LAK on r²SCAN geometries predicts that an In atom (bonded to 6 O; 2.36 Å from the defect) at an O vacancy (charge +2; the missing O was bonded to 3 In and 1 Ga; nearest metals In at 2.4 Å, In at 2.4 Å, Ga at 2.5 Å, In at 2.6 Å and Ga at 3.1 Å) in amorphous indium gallium oxide with an atomic In:Ga ratio of 1:1 (remark: such values missed their lab check, which had only other elements; a learned potential made the glass; includes a lasting rearrangement of the glass; the sign means little, as η is near 1) has a C_Q(¹¹⁵In) of 326 MHz. LAK on r²SCAN geometries gives an In atom (neighbours O at 2.13, 2.13, 2.18, 2.26, 2.32 and 2.32 Å; nearest metal In at 3.17 Å; 3.32 Å from the defect) at an O vacancy (charge +2; the missing O was bonded to 4 In; nearest metals In at 2.1 Å, In at 2.3 Å, In at 2.6 Å, In at 2.7 Å and In at 3.3 Å) in amorphous In₂O₃ (a-In₂O₃) (remark: such values missed their lab check, which had only other elements; a learned potential made the glass) a C_Q(¹¹⁵In) of 107 MHz and a quadrupolar asymmetry of 0.58. r²SCAN predicts that an In atom (bonded to 6 O; 2.71 Å from the defect) at interstitial H (charge +1; as a hydroxyl; nearest metals In at 2.6 Å, In at 2.7 Å, In at 2.7 Å, In at 2.8 Å and In at 2.9 Å) in amorphous indium zinc oxide with an atomic In:Zn ratio of 1:1 (remark: such values missed their lab check, which had only other elements; a learned potential made the glass; the sign means little, as η is near 1) has a C_Q(¹¹⁵In) of -220 MHz and a quadrupolar asymmetry of 0.99. r²SCAN predicts that an In atom (bonded to 6 O at 2.13 to 2.24 Å) in amorphous In-Ga-Zn oxide (In:Ga:Zn = 3:1:1) (defect-free, quenched sample 8) (remark: such values missed their lab check, which had only other elements; a learned potential made the glass) has a C_Q(¹¹⁵In) of 159 MHz and a quadrupolar asymmetry of 0.14. HSE06 on r²SCAN geometries gives an In atom (bonded to 5 O at 2.05 to 2.26 Å) in amorphous 1:1:4 indium-gallium-zinc oxide (defect-free, quenched sample 5) (remark: such values missed their lab check, which had only other elements; a learned potential made the glass; the sign means little, as η is near 1) a C_Q(¹¹⁵In) of -148 MHz. LAK on r²SCAN geometries gives an In atom (bonded to 5 O and 1 H; to 6 O without the defect; 2.10 Å from the defect) at an O vacancy with one H 2.6 Å away (charge -1; as H on metal; the missing O was bonded to 2 In and 1 Zn; the metals nearest to the vacant site are In at 1.5 Å, In at 1.9 Å, Zn at 3.3 Å, Zn at 3.4 Å and Zn at 3.5 Å) in amorphous InGaZnO4 of low density (5.53 g/cm³) (remark: such values missed their lab check, which had only other elements; a learned potential made the glass; the structure isn't a minimum in HSE06; metals trap two of the electrons, and in HSE06 such forms are almost never as stable as charge +1) a C_Q(¹¹⁵In) of 147 MHz. r²SCAN gives an In atom (bonded to 5 O; 2.68 Å from the defect) at an O vacancy (charge 0; the missing O was bonded to 4 In; nearest metals In at 1.8 Å, In at 2.0 Å, In at 2.4 Å, In at 2.7 Å and In at 3.6 Å) in amorphous 4:1:1 indium-gallium-zinc oxide (remark: such values missed their lab check, which had only other elements; a learned potential made the glass; it may ionize in a larger cell) a C_Q(¹¹⁵In) of 318 MHz and a quadrupolar asymmetry of 0.64. HSE06 on r²SCAN geometries gives an In atom (bonded to 5 O; 3.48 Å from the defect) at an O vacancy holding one H (charge -1; as H on metal; the missing O was bonded to 3 In and 1 Zn; nearest metals In at 2.1 Å, In at 2.1 Å, Zn at 2.2 Å, In at 2.6 Å and Zn at 3.7 Å) in amorphous In-Ga-Zn oxide (In:Ga:Zn = 10:1:1) (remark: such values missed their lab check, which had only other elements; a learned potential made the glass; it may ionize in a larger cell; metals trap two of the electrons, and in HSE06 such forms are almost never as stable as charge +1) a C_Q(¹¹⁵In) of -176 MHz. LAK on r²SCAN geometries gives an In atom (bonded to 5 O; 3.89 Å from the defect) at an O vacancy holding two H (charge 0; as two H on metals; the missing O was bonded to 1 In, 1 Ga and 2 Zn; nearest metals Ga at 1.6 Å, Zn at 1.9 Å, In at 2.5 Å, Zn at 2.7 Å and Zn at 3.4 Å) in amorphous 4:2:3 indium-gallium-zinc oxide (remark: such values missed their lab check, which had only other elements; a learned potential made the glass) a C_Q(¹¹⁵In) of 235 MHz. r²SCAN gives an In atom (bonded to 6 O at 2.05 to 2.60 Å) in amorphous 2:1:1 indium-gallium-zinc oxide (defect-free, quenched sample 8) (remark: such values missed their lab check, which had only other elements; a learned potential made the glass) a C_Q(¹¹⁵In) of -203 MHz and a quadrupolar asymmetry of 0.54. r²SCAN predicts that an In atom (bonded to 6 O; to 5 O without the defect; 2.70 Å from the defect) at interstitial H (charge +1; as a hydroxyl; nearest metals Ga at 2.4 Å, In at 2.6 Å, Ga at 2.7 Å, In at 2.7 Å and Ga at 2.8 Å) in amorphous In-Ga oxide (In:Ga = 2:1) (remark: such values missed their lab check, which had only other elements; a learned potential made the glass) has a C_Q(¹¹⁵In) of 301 MHz and a quadrupolar asymmetry of 0.60. HSE06 on r²SCAN geometries predicts that an In atom (bonded to 5 O; 3.56 Å from the defect) at an O vacancy with one H 2.0 Å away (charge -1; as H on metal; the missing O was bonded to 1 In, 1 Ga and 1 Zn; the metals nearest to the vacant site are Zn at 1.6 Å, Ga at 1.7 Å, In at 2.3 Å, Zn at 3.4 Å and In at 3.4 Å) in amorphous 5:1:6 indium-gallium-zinc oxide (remark: such values missed their lab check, which had only other elements; a learned potential made the glass; it may ionize in a larger cell; metals trap two of the electrons, and in HSE06 such forms are almost never as stable as charge +1) has a C_Q(¹¹⁵In) of 157 MHz. r²SCAN predicts that an In atom (bonded to 5 O; 2.42 Å from the defect) at interstitial H (charge -1; as a hydroxyl; nearest metals In at 2.4 Å, Ga at 2.5 Å, Ga at 2.7 Å, In at 2.8 Å and In at 2.8 Å) in amorphous 1:4:1 indium-gallium-zinc oxide (remark: such values missed their lab check, which had only other elements; a learned potential made the glass; metals trap two of the electrons, and in HSE06 such forms are almost never as stable as charge +1; includes a lasting rearrangement of the glass) has a C_Q(¹¹⁵In) of 235 MHz and a quadrupolar asymmetry of 0.36. r²SCAN predicts that an In atom (bonded to 6 O; 3.39 Å from the defect) at an O vacancy holding two H (charge 0; as two H on metals; the missing O was bonded to 3 In and 1 Ga; nearest metals In at 2.1 Å, Ga at 2.2 Å, In at 2.3 Å, In at 2.4 Å and In at 3.3 Å) in amorphous indium gallium oxide with an atomic In:Ga ratio of 3:1 (remark: such values missed their lab check, which had only other elements; a learned potential made the glass) has a C_Q(¹¹⁵In) of 117 MHz and a quadrupolar asymmetry of 0.71. r²SCAN predicts that an In atom (bonded to 6 O at 2.15 to 2.26 Å) in amorphous In-Ga-Zn oxide (In:Ga:Zn = 5:1:3) (defect-free, quenched sample 6) (remark: such values missed their lab check, which had only other elements; a learned potential made the glass; the sign means little, as η is near 1) has a C_Q(¹¹⁵In) of -114 MHz and a quadrupolar asymmetry of 0.93. HSE06 on r²SCAN geometries predicts that an In atom (bonded to 6 O at 2.07 to 2.42 Å) in amorphous indium zinc oxide with an atomic In:Zn ratio of 1:5 (defect-free, quenched sample 5) (remark: such values missed their lab check, which had only other elements; a learned potential made the glass) has a C_Q(¹¹⁵In) of -311 MHz.